[RPBE] the Σ17 (223)[1-10] symmetric tilt grain boundary in bcc Ta (remark: not checked against measurements; may depend on the cell's size): work of separation = 4.06 J/m²